HfO$_2$ in space group Pca2₁ (No. 29) (clamped to the polar phase's (111) plane at -2% biaxial strain, in its own lowest orientation) was studied in r²SCAN+rVV10, where its mean atomic charge of Hf from Bader analysis equals 2.73 e and its mean atomic charge of O from Bader analysis equals -1.36 e.
monoclinic Hf$_{0.5}$Zr$_{0.5}$O$_2$, space group P21/c (clamped to the polar phase's (001) plane at +3% biaxial strain, in its own lowest orientation, one quasi-random Hf16Zr16O64 cell) was studied in r²SCAN+rVV10, where its mean atomic charge of Hf from Bader analysis equals 2.72 e, its mean atomic charge of Zr from Bader analysis equals 2.68 e and its mean atomic charge of O from Bader analysis equals -1.35 e.